Simulation summary

According to transition-state theory on r²SCAN+rVV10, tricarbonyl(trimethylenemethane)ruthenium adsorbed on a full inhibitor layer of acetylacetone (enol) (bound by Hacac + OH* → C5H7O2* + H2O; 2.0 per nm²), less one molecule per cell, on a-TiO₂ with a surface OH coverage of 4.1 per nm² (1.46 nm² supercell, gas pressure 10 Pa) (remark: not checked against measurements; one patch of a glass that a learned potential made; with estimated vibrations) has a log10 of the equilibrium fractional coverage by the intact molecule, ignoring reactions (250 °C) of -6.9.
At the r²SCAN+rVV10 level, the reaction CoCp2 → C10H9Co* + H* (by C-H scission; CoCp2 = bis(cyclopentadienyl)cobalt) on Ru (0001), bare (A = 1.01 nm² per cell) (remark: not checked against measurements) shows a reaction energy (from the separated reactants to the adsorbed products) of -2.55 eV.
At the r²SCAN + transition-state theory level, interstitial H in amorphous In-Ga-Zn-O with an In:Ga:Zn atomic ratio of 1:4:1 (174-atom cell, configuration 6) (remark: a learned potential made the glass; the activation energy is too high, to judge by measurements) shows a log10 of the defect's diffusivity in cm²/s (at 100 °C, Fermi level at the conduction band minimum, with trapping at charge -1) of -20.5, a log10 of the defect's diffusivity in cm²/s (at 200 °C, Fermi level at the conduction band minimum, with trapping at charge -1) of -16.3, a log10 of the defect's diffusivity in cm²/s (at 300 °C, Fermi level at the conduction band minimum, with trapping at charge -1) of -13.6 and a log10 of the defect's diffusivity in cm²/s (at 400 °C, Fermi level at the conduction band minimum, with trapping at charge -1) of -11.7.
According to unimolecular rate theory on ωB97M-V//PBE0-D3(BJ), gaseous chd (10 Pa in 100 Pa of N2, chd: 1,3-cyclohexadiene) (remark: this method missed its lab check on main-group rates; faster routes may be missing) has a log10 of an upper bound on the total one-step unimolecular decomposition rate in s⁻¹ (100 °C) of -27.2, a log10 of an upper bound on the total one-step unimolecular decomposition rate in s⁻¹ (200 °C) of -17.9, a log10 of an upper bound on the total one-step unimolecular decomposition rate in s⁻¹ (300 °C) of -11.9, a log10 of an upper bound on the total one-step unimolecular decomposition rate in s⁻¹ (400 °C) of -7.6 and a temperature at which an upper bound on the total one-step unimolecular decomposition rate reaches 0.01 s⁻¹ of 600 °C.
According to rev-vdW-DF2//r²SCAN+rVV10, the etch step (*O)2SiF2 + H2O(g) → (*O)SiF2(OH) + *OH (H2O breaking the Si-O back bond; once the site has reacted with 1 HF) on amorphous SiO₂ surface with 4.1 OH nm⁻² (four-coordinate silicon site, initial bond distances 1.57 and 1.58 Å to fluorine, 1.59 and 1.61 Å to oxygen, 1.45 nm² cell) (remark: not checked against measurements; one patch of a glass that a learned potential made; one site of one small amorphous model; the surface is metastable, as it has a lower form) has an adsorption energy before reaction (negative if bound) of -0.67 eV, a reaction energy (from the separated reactants to the product) of -0.13 eV and a reaction energy (from the separated reactants to the product, at the best site found) of -0.46 eV.
According to PBE0-D3(BJ)//ωB97X-D3(BJ), the gas-phase ion-pair formation e⁻ + CuH → Cu⁺ + H⁻ + e⁻ (remark: not checked against measurements) has a thermochemical threshold energy at 0 K of 9.96 eV.
According to B3LYP-D4/C-PCM with 12 explicit outer waters, [Cu(C₂H₇NO)(H₂O)₄]²⁺(aq) (octahedral, doublet, ligand bound by 1 alcohol OH and 1 amine N, protonated at coordinated alcohol O; ligand, in any protonation state: ethanolamine) has a mean bond length from Cu to the ligand's amine N of 2.009 Å, a mean bond length from Cu to the ligand's alcohol OH of 2.110 Å, a mean bond length from Cu to water of 2.219 Å, a number of hydrogen bonds donated to the outer waters of 10 and a number of hydrogen bonds accepted from the outer waters of 4.
At the RPBE level, the Σ65 (970)[001] symmetric tilt grain boundary in bcc W (remark: not checked against measurements) shows a work of separation of 4.79 J/m².
At the DFT-r2SCAN level, a complex of a monovacancy and a vanadium substitutional in fcc Ir (in the lowest-energy configuration along its migration path) (remark: a rival form or path lies close; the same calculation in PBEsol missed its lab check) shows a lowest principal value of the elastic dipole (positive if it expands the crystal) of -16.2 eV, a middle principal value of the elastic dipole (positive if it expands the crystal) of -16.2 eV and a highest principal value of the elastic dipole (positive if it expands the crystal) of -15.5 eV.
According to r²SCAN+rVV10, an unsupported 4-cation-layer Hf₀.₅Zr₀.₅O₂ (111) slab cleaved from the centrosymmetric orthorhombic Pbcn phase (indices in the a, b, c = 4.9, 5.7, 5.2 Å setting, Hf/Zr alternating plane by plane, adsorbate-free) (remark: not checked against measurements; it may have no barrier to the lower form; only metastable; the k-mesh can miss a band edge) has an electron affinity (from the bulk band edge, face with the higher vacuum level) of 2.60 eV and an electron affinity (from the bulk band edge, face with the lower vacuum level) of 2.48 eV.
At the r²SCAN+rVV10 level, one CH4 molecule in a-SiCN:H (39 at.% H, Si₃₆N₂₂C₂₈H₅₄) (guest at the transition state in a single cell's bottleneck, centred 2.11 Å from the closest atom of the undisturbed network, shortest nonbonded contact H···H = 1.95 Å) (remark: the glass is a bond-switching model) shows a harmonic wavenumber of the guest with the glass held still (13th highest mode) of 170 cm-1 and a harmonic wavenumber of the guest with the glass held still (14th highest mode) of 110 cm-1.
According to ωB97X-D3(BJ), the product complex of the gas-phase silylation Al(C2H5)3 + Si2H6 → Al(C2H5)2(SiH3) + SiH3CH2CH3 (singlet) has a Al-C distance (bond that the reaction breaks) of 3.82 Å, a Al-C Mayer bond order (bond that the reaction breaks) of 0.00, a Si-Si distance (bond that the reaction breaks) of 3.61 Å, a Si-Si Mayer bond order (bond that the reaction breaks) of 0.03, a Al-Si distance (bond that the reaction forms) of 2.46 Å and a Al-Si Mayer bond order (bond that the reaction forms) of 0.89.
At the r²SCAN+rVV10 level, a reorganized amorphous Si₃N₄ surface with NH₂ and NH terminations after displacement of 2.6 NH₂ nm⁻² by F (surface area of 1.16 nm² per cell) (remark: one patch of a glass that a learned potential made) shows a mean Bader charge (added F bonded to 1 Si) of -0.88 e and a mean F-Si bond length (added F bonded to 1 Si) of 1.596 Å.
At the ωB97M-V//ωB97X-D3(BJ) level, gaseous SnClI2 (name: chlorodiiodotin) shows a I 5p share of the extra electron's orbital in the relaxed anion of 44 %, a Sn 5s share of the extra electron's orbital in the relaxed anion of 23 %, a Sn 5p share of the extra electron's orbital in the relaxed anion of 21 %, a Cl 3p share of the extra electron's orbital in the relaxed anion of 9 % and a root-mean-square radius of the extra electron's orbital in the relaxed anion of 2.5 Å.
According to scalar-relativistic r²SCAN, the C + Co system (two neutral atoms in free space) (in the lowest electronic state located) has an energy of the next electron configuration found above the lowest (0.1 Å apart) of 0.80 eV, an energy of the next electron configuration found above the lowest (0.125 Å apart) of 0.78 eV, an energy of the next electron configuration found above the lowest (0.15 Å apart) of 0.60 eV, an energy of the next electron configuration found above the lowest (0.2 Å apart) of 0.07 eV, an energy of the next electron configuration found above the lowest (0.25 Å apart) of 0.12 eV and an energy of the next electron configuration found above the lowest (0.3 Å apart) of 0.02 eV.
At the PBEsol ΔSCF on r²SCAN geometries level, the point defect Nb_C in cubic diamond (C) (charge +1, atom: C with 3 C at 1.53 Å and 1 Nb at 2.11 Å, 2.1 Å from the defect) (remark: such values missed their lab check) shows a core-level C 1s binding-energy shift (relative to the perfect crystal) of -0.78 eV.